Calculated properties

compound & space group & method & result \\
\hline
Zr6C5O & C2/m & DFT (r2SCAN) & volume-normalised absorption cross-section of a small spherical particle in water over 400–700 nm 14 μm²/μm³; volume-normalised absorption cross-section of a small spherical particle in water over 700–1350 nm 13 μm²/μm³ \\
AlBr3 & C2/m & r2SCAN+rVV10 & conduction-band effective mass 0.93 m0 \\